First-principles data

Compound & Space group & System & Method & Remark & Result \\
\hline
BaCu$_2$P$_2$ & I4/mmm & +2.4% (100) biaxial strain & PET-OMat-S (machine-learned potential) & - & E(ε) − E(0) 8.442 meV atom⁻¹; mean in-plane stress (negative in compression) 2.896 GPa \\
SnCd$_3$Se$_4$ & I4/mmm & using the SnGe$_3$Se$_4$ cell parameters & HSE06 & - & calculated band gap E$_g$ 0.0 eV \\
Cr$_4$Al$_2$SiC & P-6m2 & - & BEEF-vdW & - & D(E) averaged from about 0.4 eV below to about 0.4 eV above E$_F$ 0.895 states/eV per atom; near-E$_F$ spin polarization 6.50 %; largest local magnetic moment (spin contribution) 1.073 Bohr magnetons \\
Sr$_6$TaS$_8$ & Fm-3m & - & r2SCAN & - & calculated band gap E$_g$ 0.0 eV \\
Ni$_2$TaAl & P4/mmm & - & LDA & doubtful: it includes the strain energy of another functional's geometry & E$_f$ -0.5 eV/atom \\
Zn$_2$Hg$_3$SSe$_4$ & R3m & - & HSE12s & - & calculated band gap E$_g$ 0.6 eV \\
LuRu$_2$BP & Cmcm & - & r2SCAN & - & lowest Γ-point phonon frequency excluding acoustic modes (imaginary reported as negative) 87.54 cm^-1 \\
GeSc$_4$Se$_7$ & P-3m1 & +2.25% uniaxial strain parallel to [11-20] & LDA & - & V/N 22 Å³ per atom \\